Calculated properties

| Compound | Symmetry | Case | Theory | Remark | Result |
|---|---|---|---|---|---|
| Sc2InN3 | P-3m1 | neutral Sc-on-In antisite, 36-atom cell, from the pure elements | PET-OMat-S (machine-learned potential) | - | E_form -4.35 eV |
| K2La2ZrSn3O12 | No. 107 | - | PBE0+D3(BJ)-ATM | - | computed Eg 4.81 eV |
| CoNiB | Ima2 | (010) surface, 7.4 Å film | MACE-MPA-0 (machine-learned potential) | - | γ_surf 3.09 J/m2 |
| AuCu3 | - | slab model of the (111) surface, approx. thickness 11 Å, Pd instead of the outermost Cu | GGA-PBEsol | doubtful | N(E) within ~0.2 eV of EF 0.435 states/eV per atom |